Within r2SCAN + T-matrix and Boltzmann transport, a Fe interstitial (Fe$_{i}$) in AlSb in F$\bar{4}$3m, #216 (neutral, 2 unpaired electrons, 1e20 defects/cm³) (remark: this method missed its lab check; leaves out scattering by the defect's spin or reorientation) is found to have a lattice thermal conductivity at 200 K of 47.3 W/(m K), a lattice thermal conductivity at 400 K of 26.5 W/(m K) and a lattice thermal conductivity at 600 K of 18.1 W/(m K).

Within PBEsol ΔSCF on r2SCAN geometries, Al on Si's site next to F on C's site in 4H-SiC in P63mc (4H polytype, charge +2, on the C site with 4 Si at 1.89 Å and the Si site with 4 C at 1.89 to 1.90 Å, atom: F with 2 Si at 1.89 to 2.35 Å and 1 Al at 2.02 Å, part of the defect) (remark: such values missed their lab check, which had only other elements) is found to have a core-level F 1s binding-energy shift (relative to F on C's site at charge +1) of 0.62 eV.

Interstitial Pt in cubic BAs in F-43m (in the lowest form on its migration path) was studied in r2SCAN meta-GGA (remark: not checked against measurements), where its lowest principal value of the elastic dipole (positive if it expands the crystal) (charge 0) equals 16.6 eV, its middle principal value of the elastic dipole (positive if it expands the crystal) (charge 0) equals 19.3 eV and its highest principal value of the elastic dipole (positive if it expands the crystal) (charge 0) equals 27.7 eV.

Within r2SCAN meta-GGA, Si on Ge's site next to Si on Ge's site in α-quartz GeO2 in P3121 (charge 0, C1 symmetry, local vibrational mode: the 3rd highest of 16) (remark: its lab check passed, but had no case like this; may lie within the host's longitudinal optical band) is found to have a harmonic wavenumber of 1032 cm-1 and a harmonic wavenumber (³⁰Si in place of ²⁸Si at both of the defect's Si) of 1024 cm-1.

Within PW6B95-D3(BJ)//ωB97X-D3(BJ) (ωB97X-V for some structures), the precursor complex in the gas-phase ligand metathesis of ReCl$_{5}$ with SiH$_{2}$I$_{2}$ giving ReCl$_{4}$I and SiH$_{2}$ClI (triplet) (remark: not checked against measurements; strong spin-orbit coupling is left out) is found to have an enthalpy at 298 K relative to the separated reactants of -21.9 kJ/mol.

C_i near SiO$_{2}$/4H-SiC on the polar (0001) and (0001̄) faces (model 3) (1.9 Å into the 4H-SiC from interface 1, the Si face, (0001), of 4H-SiC against SiO2, bonded to 1 C + 2 Si at charge +2, bonded to 4 Si at charge -2, Fermi level at the VBM of 4H-SiC, against graphite) was studied in HISS (remark: one site in one model; its depth differs with its charge; not checked against measurements), where its formation energy (charge +2) equals 3.58 eV and its formation energy (charge +1) equals 4.35 eV.

Within r2SCAN-D4/SMD//B3LYP-D4, the aqueous cleavage of the Ge-Si bond of GeH(OH)2-SiH3 (a cluster model of SiGe) by HF2⁻ with NH4⁺ (3 further explicit waters, etchant at 1 mol/L, its parts already together, associative path) (remark: this method missed its lab check; no saddle was found, so a constrained structure stands in for it) is found to have a Gibbs energy of the first transition state relative to the separated reactants (Ge-F forms, 25 °C) of 49.7 kJ/mol.

Within PBEsol ΔSCF on r2SCAN+rVV10 geometries, a Cl atom (in Cl3Ti; bonded to Ti; one of 3 alike) of the adsorbed product of the step TiCl4 → TiCl3* + Cl* on bare (111)-oriented silver surface (coverage 0.87 per nm²) (remark: its lab check passed, but had no case like this; the product may have lower forms) is found to have a core-level Cl 2p3/2 binding energy (from the Fermi level, calibrated to one measured line) of 198.77 eV.

Within LAK ΔSCF on r2SCAN geometries, an O atom (neighbours Ga at 1.91 Å (which has 3 O), Zn at 1.97 Å (4 O), In at 2.20 Å (6 O), Zn at 2.24 Å (5 O); 2.88 Å from the defect) at an O vacancy holding one H (charge -1; as H on metal; the missing O was bonded to 1 In, 1 Ga and 1 Zn; nearest metals Zn at 1.7 Å, In at 1.9 Å, Ga at 2.3 Å, Ga at 2.6 Å and Ga at 3.1 Å) in InGaZnO$_{4}$ in the amorphous state (remark: not checked against measurements; a learned potential made the glass; it may ionize in a larger cell; metals trap two of the electrons, and in HSE06 such forms are almost never as stable as charge +1; without the cell's charged background, about 0.2 eV higher per unit of positive charge) is found to have a core-level O 1s binding-energy shift (relative to its element's mean in the defect-free film) of -0.09 eV.

The reaction Ga(CH3)3(g) → Ga(CH3)2* + CH3* (dissociative adsorption; Ga(CH3)2 goes to the Sb atom and CH3 to the Ga atom) at two bonded surface atoms (bare Ga and bare Sb) on clean (110) surface of GaSb (1.58 nm² cell) was studied in RPBE//r2SCAN+rVV10 (remark: not checked against measurements), where its adsorption energy before reaction (negative if bound) equals 0.19 eV and its reaction energy (from the separated reactants to the product) equals -0.04 eV.

Within transition-state theory on RPBE with r2SCAN+rVV10's prefactor, a single Nb adatom at an A step (with a square microfacet) of Cu(111) (remark: the same calculation in r2SCAN+rVV10 missed its lab check on barriers; the adatom is metastable, as it's lower once it enters or rearranges the surface) is found to have a rate per path of descending the step by a hop (25 °C) of 0.0048 s⁻¹, a rate per path of descending the step by a hop (100 °C) of 4.0 s⁻¹, a rate per path of descending the step by a hop (250 °C) of 8500 s⁻¹ and a rate per path of descending the step by a hop (400 °C) of 590000 s⁻¹.

A vacancy on the Hf sublattice (VHf) in HfZrO$_{4}$ in Pc, #7 (net spin 1 μB at charge -1 and 0 μB at charge -2) was studied in DD-r2SCAN (remark: such values missed their lab check), where its emission width at 0 K (electron capture at charge -1) equals 0.63 eV.

Within HSE06 hybrid DFT, Ir on Hf's site in monoclinic HfO2 in P21/c (charge -2, spin 1/2, about C1 symmetry) (remark: this charge is never the stable one) is found to have a net spin on all the Hf atoms of 0.00 electrons, a net spin on all the Ir atoms of 0.83 electrons and a net spin on all the O atoms of 0.17 electrons.

Within r2SCAN+rVV10, a single Co adatom on Mg-substituted Mo(110) (Mg in 1/4 of the top layer) (remark: functionals disagree on its spin; the added element's arrangement is assumed) is found to have a distance to the nearest Mo atom (at its lowest site) of 2.45 Å, a height above the clean surface's outermost atom (at its lowest site) of 1.13 Å, a Bader charge (at its lowest site) of -0.50 e and a magnitude of its Hirshfeld spin moment (at its lowest site) of 1.98 μB.

Within harmonic transition-state theory on RPBE//rev-vdW-DF2, CH$_{3}$C(CH)C(CH$_{2}$)CH$_{3}$* dissociation to CH$_{3}$C(CH)C(CH)CH$_{3}$* + H* on the RuAl(110) surface exposing both Al and Ru is found to have a log10 of the forward rate constant in s⁻¹ (200 °C) of 9.0, a log10 of the forward rate constant in s⁻¹ (300 °C) of 9.7, a log10 of the forward rate constant in s⁻¹ (400 °C) of 10.2 and a log10 of the backward rate constant in s⁻¹ (300 °C, per site at unit coverages) of 4.8.

A freestanding 1.9-nm-thick (10$\bar{1}$1)-oriented thin film of Re in P6$_{3}$/mmc, #194 (18 atomic layers, both faces Re-terminated and cut 0.35 Å above the next layer, 300 K, current along [11-2-3]) was studied in r2SCAN meta-GGA (remark: not checked against measurements), where its ballistic conductance per width equals 15.7 G₀/nm, its ballistic conductance per cross-sectional area equals 0.643 ×10¹⁵ S/m², its ratio to the bulk's ballistic conductance per area equals 0.461 and its ratio to the bulk's conductivity (at the same constant relaxation time) equals 0.213.

Within PBEsol ΔSCF on r2SCAN+rVV10 geometries, an O atom (in CH2O; bonded to H and C; donating an H bond to O) of reacted HCOOH (split into CH2O (on W) and O (on W)) on W(110)-(2×1) with 0.5 ML of O in threefold hollow sites (coverage 0.88 per nm²) (remark: its lab check passed, but had no case like this; other products may be lower) is found to have a core-level O 1s binding energy (from the Fermi level, calibrated to one measured line) of 532.20 eV.

AlCl2(H2O)-SbH2 in an aqueous medium (pre-attack state, target bond denoted by the dash) was studied in ωB97M-V/SMD//B3LYP-D4, where its Al-Sb Wiberg bond order (bond to the leaving group) equals 0.93, its intrinsic atomic orbital charge on the central Al equals 0.91 e, its intrinsic atomic orbital charge on the leaving Sb equals 0.02 e, its HOMO energy equals -8.376 eV and its LUMO energy (may be a diffuse state) equals 0.508 eV.

thermal ALD of TiSi2 on Si/Ti-terminated C54-TiSi2(131) (axes a < b < c) from TiCl4, then SiH3N(CH3)2 (doses: 10 Pa for 2 s then 100 Pa for 10 s, with 5 s purges) was studied in a mean-field microkinetic model on optB88-vdW//rev-vdW-DF2 (worse than guessing on published processes) (remark: this model missed its lab check; some by-products' volatility is assumed; saturation is unsure, as dense layers rebuild the surface; no growth of TiSi2, with solid C favoured; that may be false, as this functional puts deposition too far uphill), where its net Si growth per cycle (200 °C) equals 0.00 atoms/nm², its net Ti growth per cycle (200 °C) equals 0.00 atoms/nm², its net Si growth per cycle (300 °C) equals 0.00 atoms/nm², its net Ti growth per cycle (300 °C) equals 0.00 atoms/nm², its net Si growth per cycle (400 °C) equals 0.00 atoms/nm² and its net Ti growth per cycle (400 °C) equals 0.00 atoms/nm².

Within RPBE, interfacial P at coincident Ru(0001)/TiN(001) (one solute atom per 1.01 nm², matched at 16:11 surface cells, rotated by 4.3°, TiN strained by 3.1% and -0.2%) (remark: the same calculation in r2SCAN missed its lab check; an idealized interface, with no sites tried inside the TiN) is found to have a Rice-Wang change in the work of separation per solute atom (negative if embrittling) (solute on the Ru fracture surface) of -0.61 eV.

Within RPBE on r2SCAN geometries, a Sn atom occupying an Al lattice site (Sn$_{Al}$) in V$_{2}$AlC in P6$_{3}$/mmc, #194 (remark: not checked against measurements) is found to have a solution energy (against bulk Sn and bulk Al) of 0.61 eV.

the aqueous conversion of [Fe(C2O4)(OH)(H2O)3]⁻ (octahedral, quintet, ligand bound by 2 carboxyl O) to [Fe(C2O4)(OH)(H2O)]⁻ (tetrahedral, quintet, ligand bound by 2 carboxyl O) (balanced by liquid water; ligand, in any protonation state: oxalate) was studied in r2SCAN-D4/SMD//B3LYP-D4 with no outer waters (remark: not checked against measurements), where its standard Gibbs energy change at 25 °C equals 9.2 kJ/mol.

Within r2SCAN on HSE06 geometries, a Zr atom occupying a Si lattice site complexed with a S atom occupying an O lattice site (ZrSi–SO) in quartz (SiO$_{2}$) in P3$_{2}$21, #154 (charge -1, spin 1/2, about C1 symmetry, nucleus: O with 2 Si at 1.62 Å, 3.3 Å from the atom with the most spin) is found to have a quadrupole coupling eQVzz/h of ¹⁷O of -5.08 MHz and a net spin on the atom (in its Voronoi cell) of 0.015 electrons.

rutile TiO$_{2}$ with 1 Ti replaced by Sc and 1 by V in a supercell of 16 formula units (lowest arrangement found, stress-free, space group Cm, the ideal rutile cell's axes a ≤ b, single domain at 0 K and fixed strain) was studied in GGA-PBEsol (remark: the same calculation in r2SCAN+rVV10 missed its lab check; the cell is polar, so this may be a frozen ferroelectric's response; undoped rutile TiO2 comes out much too soft), where its permittivity between fields of ±1 MV/cm (along c) equals 272, its polarization induced by 1 MV/cm (along c, in the stiffer sense) equals 20.11 μC/cm², its energy density stored at 1 MV/cm (along c, in the stiffer sense) equals 8.50 J/cm³, its polarization induced by 1 MV/cm (along c, in the softer sense) equals 27.87 μC/cm² and its energy density stored at 1 MV/cm (along c, in the softer sense) equals 11.02 J/cm³.